bare Pt(111), reaction SiMe3(NMe2) → SiMe3* + NMe2* (dissociative adsorption), 1.07 nm² cell | r2SCAN+rVV10 (remark: its electronic state is in doubt) | Bader charge of the reacting Pt atom at the transition state: 0.20 e | Bader charge of the reacting Si atom at the transition state: 2.66 e | Bader charge of the reacting N atom at the transition state: -1.05 e